Formula & Case & Method & Remark & Result \\
\hline
N on O's site near the interface of amorphous Al2O3 on amorphous InGaZn4O7 & 0.8 Å into the amorphous Al2O3 from interface 1, at a site bonded to 2 Al + 1 Zn & HSE06 & one site in one model; this method missed its lab check & unrelaxed trap level (-1 → 0, initial-state geometry) above the valence band top of amorphous InGaZn$_{4}$O$_{7}$ 0.92 eV; structural relaxation energy after vertical charging, q = -1 to q = 0 1.30 eV; ΔQ (0/-1) 3.0 amu^½ Å \\
Ga_Hf near the a-HfO$_{2}$/a-InGaZn$_{4}$O$_{7}$ interface & d = 6.0 Å from interface 2 into a-HfO$_{2}$, local coordination 6 × O & HSE06 & one site in one model; one charge is only metastable; the glass itself may hold the carrier; involves a charge at which the stack's own anions bond to each other; this method missed its lab check; includes rebonding & unrelaxed trap level (+2 → +1, initial-state geometry) above the valence band top of amorphous InGaZn$_{4}$O$_{7}$ 2.97 eV; structural relaxation energy after vertical charging, q = +2 to q = +1 2.90 eV; ΔQ (+2/+1) 23.0 amu^½ Å \\